PET-OMat-S (machine-learned potential) run on Ir4NiPd3Si4 [I-42m] finished: lowest ω_opt(Γ) (< 0 if imaginary) = -57.39 cm⁻¹
DFT-HSE06 run on MgCd2Zn3S6 [Pmm2] finished: calculated E_g = 2.86 eV
rVV10 run on H2Pb2SOI2 [Cm] finished: m_e* = 0.36 m_e
DFT-r2SCAN run on Ti3Pd3GeSi2 [P-62m] finished: DOS within ~0.2 eV of E_F = 0.508 states/eV per atom
r²SCAN+SOC run on GdSF [P4/nmm] finished: net magnetic moment μ = 2.33 μB per atom
MACE-MPA-0 (machine-learned potential) run on RuRh2Zn [Cmmm] finished: lowest ω_opt(Γ) (< 0 if imaginary) = 52.84 cm⁻¹
SCAN run on KPS₂ [P3̄m1] finished: hole eff. mass (directional harmonic avg.) = 0.793 m_e
PET-OMat-S (machine-learned potential) run on MgFeF₆ [R3̄], under biaxial strain of +0.8% in the (0001) plane (remark: without LO-TO splitting) finished: highest optical phonon frequency at Γ = 527 cm⁻¹
DFT-HSE06 run on orthorhombic tridymite (SiO₂) [C222₁], -0.8% [100] uniaxial strain finished: maximum first-shell Si–neighbour separation r_max = 1.610 Å, strain averaged over the two transverse directions = -0.157 %
DFT (LDA) run on Ba2CoGa [R3m] (remark: doubtful) finished: mean Fermi velocity ⟨v_F⟩ = 2.209 10⁵ m/s
r²SCAN-L run on ScZrSi₄ [F4̄3m] finished: cell volume per atom = 15.2 Å³/atom
DFT-r2SCAN run on EuNi₃ [R3̄m] finished: enthalpy of formation = -0.10 eV atom⁻¹
PBEsol+D3(BJ) run on Ba₂AgCu [R3m], ε_biax = -3% in the (112̄0) plane, all other strains zero finished: DOS within ~0.2 eV of E_F = 0.673 states/eV per atom, mean Fermi velocity ⟨v_F⟩ = 3.703 10⁵ m/s
DFT-PBEsol run on Sc₂TeSe [P6̄m2], +4.5% strain along [0001], no Poisson relaxation finished: calculated E_g = 0.00 eV
DFT-r2SCAN run on TaPtRhZn [I-4m2] finished: crystallographic density D_x = 15.23 g cm⁻³, mean nearest-neighbour distance = 2.732 Å, lattice parameter a = 3.983 Å, cell parameter along the c axis = 7.480 Å, ⟨d⟩ from the Pt site to its 12 NNs = 2.760 Å
r²SCAN-L run on CaAlNbIr₂ [I4̄m2] finished: cell volume per atom = 19.4 Å³/atom